1. TiI4 adsorbate on the clean (0001) surface of ruthenium, undissociated, 0.99 molecules/nm²: r2SCAN+rVV10 (remark: partly dissociated, with a bond stretched by over 18%; at best metastable, as a reacted form is lower in r2SCAN+rVV10) net Bader charge on the adsorbate -0.15 e, work function change on adsorption -0.88 eV